Simulation summary

| Crystal | System | Method | Remark | Isotropic ⁶⁷Zn hyperfine coupling a [MHz] | Axial ⁶⁷Zn hyperfine coupling b (A∥ = a + 2b) [MHz] |
|---|---|---|---|---|---|
| zinc monoxide | complex formed by a Zn monovacancy and a Cu substitutional on Zn, charge -2, spin 1/2, about Cs symmetry, nucleus: Zn with 4 O at 1.95 to 1.98 Å, 3.23 Å from the atom with the most spin, mean of 2 alike | PBEsol on HSE06 geometries | the isotropic part lacks core polarization | -1.02 | 0.09 |